KPbSnBr5 [C2/c] was studied in r2SCAN+rVV10, where its energy above the ground-state hull equals 77 meV per atom, its cohesive energy of the solid equals 3.01 eV atom⁻¹, its ρ_calc equals 4.31 g/cm³ and its formation energy with SOC equals -1.110 eV atom⁻¹.